Calculated properties

rhombohedral ScLaSe₂ [R3m], in the YScSe₂ lattice by HSE06 -> computed electronic band gap 0.0 eV
triclinic FeZnP₂O₇ [P1] by PBEsol+U -> computed electronic band gap 3.1 eV
orthorhombic In₄PAs₃ [Pmm2] by r2SCAN0 -> computed electronic band gap 1.4 eV
La3CoSn [Pm-3m] by HSE06 -> computed electronic band gap 0.0 eV
rhombohedral Mo₃V₃Sb₂ [R32] by PBEsol -> computed electronic band gap 0.0 eV
cubic Ni₄N by PBEsol -> computed electronic band gap 0.0 eV
trigonal Co₄S₃OCl₄ [P3m1] by HSE06 -> computed electronic band gap 2.4 eV
tetragonal GaBiAg₂Se₄ [I4̄] by r2SCAN -> computed electronic band gap 1.3 eV
ScSnSbTe4 [R3m], +2% uniaxial strain along [0001], other dimensions held by SCAN+rVV10 -> computed electronic band gap 0.5 eV
cubic Rh₃Sc [Pm3̄m] by SCAN -> computed electronic band gap 0.0 eV
monoclinic Sr₆As₃ICl₂ [C2/m] by DD-PBE0 -> computed electronic band gap 2.5 eV
trigonal Hf₂N₂S [P3̄m1], +0.75% [0001] uniaxial strain by PBE0 -> computed electronic band gap 2.4 eV